Computed values

When the AlYMg (101̄0) surface (P6̄2m) (19.0 Å thin film) is calculated with PET-OMAD-S (machine-learned potential), the surface energy σ is 1.32 J/m².
When the Co₅TaTi₄ (1 1 0) surface (P4/mmm) (8.2 Å thin film) is calculated with PET-OMat-S (machine-learned potential), the surface energy σ is 1.76 J/m².
When Cu₂GdSi₂ (I4/mmm) is calculated with DFT-r2SCAN, the net magnetic moment μ is 1.41 μB per atom.
We ran DFT-r2SCAN on the point defect Si_Ga (site 2 of 2) in Al₅Ga₃P₈ (Amm2) (1/6 substitution) and found that its calculated largest energy gap near the Fermi level is 1.612 eV and its calculated HOMO-LUMO gap is 0.000 eV.
When the Mo₃N₂ (101̄1) surface (R3̄c) (4.2 Å thin film) is calculated with PET-OMAD-S (machine-learned potential), the surface energy σ is 2.14 J/m².
We ran DFT-HSE06 on K substituting for Ca (6-fold site) in Ca4PdO6 (R-3c) (1 in 16) and found that its calculated largest energy gap near the Fermi level is 3.433 eV and its calculated HOMO-LUMO gap is 0.000 eV.
We ran DFT-HSE06 on the PbLi₂GeSe₄ (1 0 0) surface (I4̄2m) (3.4 Å thin film) and found that its EA is 3.70 eV.
When the Bi₂GaZr₃Hf₃ (101̄0) surface (P6̄2m) (19.7 Å thin film) is calculated with DFT-HSE06, the calculated E_gap is 0.00 eV.